DFT results

Within DFT (r2SCAN), orthorhombic PaOs (space group Cmcm) is found to have a formation energy of -0.49 eV/atom.

triclinic Zr3V(P2O7)4 (space group P1) was studied in DFT (r2SCAN), where its density equals 2.96 g/cm³, its energy above competing phases equals 24 meV/atom and its cohesive energy equals 5.94 eV/atom.